Simulation summary

Crystal; Case; Theory; Remark; Dopant-induced mean bond-vector change of cation layer 1 (layers counted from the face near the dopants) [Å]; Dopant-induced mean bond-vector change of cation layer 2 (layers counted from the face near the dopants) [Å]; Dopant-induced mean bond-vector change of cation layer 3 (layers counted from the face near the dopants) [Å]; Dopant-induced mean bond-vector change of cation layer 4 (layers counted from the face near the dopants) [Å]; Dopant-induced mean bond-vector change of cation layer 5 (layers counted from the face near the dopants) [Å]; Dopant-induced mean bond-vector change of cation layer 6 (layers counted from the face near the dopants) [Å]
freestanding Hf₀.₅Zr₀.₅O₂ membrane with (101) faces and 6 cation layers, derived from the tetragonal P42/nmc polymorph; indexed on a 3.6 × 3.6 × 5.2 Å cell, Hf and Zr in alternate planes, bare, doped with 1 Ge for Hf per 45 Å² cell, dopants in the outermost cation layer; r2SCAN+rVV10; not checked against measurements; 0.33; 0.18; 0.05; 0.02; 0.01; 0.01